First-principles data

formula  symmetry  case  method  remark  result  observed
SnTiSr₂O₆  I4/m  +0.75% strain applied along the [001] axis  rigid-ion Morse (force field)  -  average volume per atom 12.8 Å^3/atom  -
ordered W₀.₇₅Mo₀.₂₅O₃  Pmm2  (001) biaxial strain, ε = +0.75%  PBE  -  average volume per atom 14.5 Å^3/atom  -
Pb₄C₃Ge  P-43m  -  PBE  -  incompressibility 61 GPa  -
Al₆Cu₃IrRu₄  Amm2  -  LDA  -  electronic density of states near the Fermi level (within about 0.4 eV) 0.498 states/eV per atom  -
wurtzite aluminium nitride  -  (0001) biaxial strain, ε = -2%  HSE06  -  calculated VBM–CBM gap 5.75 eV  unstrained AlN (P63mc): band gap = 6.0 eV (direct)
zinc-blende GaP  F-43m  -  GW (G0W0 from PBE)  -  calculated smallest direct gap 2.293 eV  smallest direct gap = 2.8 eV (zincblende, 0 K)
Al₂TiSc₃O₉  P4/mmm  -  LDA  doubtful: it includes the strain energy of another functional's geometry  E_f -3.19 eV per atom  -
ordered AlSe₀.₅S₀.₅  R3m  -  PBE+D3  -  electron band mass 0.49 m_0  -
WMn2Sn  Fm-3m  +1.2% biaxial strain in the (001) plane  PBE  -  ρ 11.94 g cm⁻³; avg. NN distance rNN 2.651 Å; min. Mn–1NN distance 2.651 Å; longest Mn–X distance (X = first-shell neighbor) 2.651 Å; perpendicular strain ε⊥ along the (001) normal -0.966 %  -
In6AlAs7  Cm  -0.8% uniaxial strain along [100]  r2SCAN  -  lattice constant a 18.47 Å; lattice parameter b 4.287 Å; unit-cell parameter c 10.47 Å; ρ 5.347 g cm⁻³; avg. NN distance rNN 2.587 Å; min. In–1NN distance 2.627 Å  -
Al₂InAs₂Sb  Imm2  -0.8% strain applied along the [010] axis  PBEsol  -  energy relative to the unstrained structure 0.466 meV atom⁻¹; uniaxial normal stress (compression negative) -0.666 GPa  -
AlScLu₂O₆  I4/m  at p = 4 GPa  r2SCAN  doubtful  hole effective mass mh* harmonically averaged over directions 1.355 m_0  -